Calculated properties

CrRh2Pt3 (Cm)
functional: PBEsol
mean Rh–neighbor distance (12 nearest neighbors): 2.704 Å
mean Pt–neighbor distance (12 nearest neighbors): 2.717 Å

InRhCu<sub>10</sub> (Cm, no. 8)
functional: r2SCAN
mean Rh–neighbor distance (12 nearest neighbors): 2.634 Å
mean In–neighbor distance (12 nearest neighbors): 2.653 Å

CrCo<sub>4</sub>Rh<sub>4</sub> (Cm, no. 8)
functional: r2SCAN
mean Rh–neighbor distance (12 nearest neighbors): 2.623 Å
mean Co–neighbor distance (12 nearest neighbors): 2.614 Å

La<sub>2</sub>IrRh<sub>2</sub>Hg (C2/m, no. 12)
functional: r2SCAN
mean Rh–neighbor distance (12 nearest neighbors): 3.016 Å
mean Ir–neighbor distance (12 nearest neighbors): 3.015 Å